Computed values

Q: What does SOGGA give for In2Si2O7 (C2/m)?
A: The softest optical mode frequency at q = 0 (negative if unstable) is 106.9 cm⁻¹.

Task: estimate the r²SCAN result for BaAuZn2Ga (I4mm).
Answer: lattice parameter along the a axis 4.581 Å, unit-cell parameter c 10.58 Å, mass per unit volume 7.998 g/cm³ and average nearest-neighbor distance ⟨dNN⟩ 2.781 Å

Task: estimate the HSE result for Sr2Sn4SbAs3 (Cm).
Answer: E_f -0.55 eV per atom

Q: What does revPBE0 give for Cd3 S1 Se1 Te2 Zn1 (No. 8)?
A: The shear sound speed (polycrystalline) is 1.839 km/s and the θD^el is 197.4 K.

Task: estimate the WC result for Ge1 P1 V1 (No. 129) (on the lattice of TaGeP).
Answer: computed energy gap 0.00 eV

Q: What does HSE give for Al2 Sc2 Zr1 (No. 139)?
A: The computed energy gap is 0.00 eV.

Q: What does WC give for NaLi2Zr3Rh3Sn3 (Imm2)?
A: The mean atomic volume is 17.1 Å³/atom.

Task: estimate the GGA-PBEsol result for Cl4 F2 Sr1 Zn2 (No. 12) (remark: doubtful: the cell and its end members may not have kept one structure).
Answer: energy of mixing ΔE_mix (reference states: SrZn₂F₆ and SrZn₂Cl₆, both in space group C2/m) 49.92 meV/atom

Task: estimate the LDA result for rock salt GaTe (+6.75% shear strain between [001] and [110]).
Answer: density of states within about 0.2 eV of the Fermi energy 0.388 states/eV per atom, Fermi-surface average of vF 11.40 10⁵ m/s and stress in shear 1.604 GPa

Task: estimate the PET-OMat-S (machine-learned potential) result for Mn1 O4 Zn3 (No. 215).
Answer: mean atomic volume 12.8 Å³/atom

Task: estimate the HISS+SOC result for As1 Au1 Cs2 (No. 63).
Answer: computed energy gap 1.52 eV

Task: estimate the rVV10 result for S2 Sn1 Te2 V1 (No. 156).
Answer: E_f -0.37 eV per atom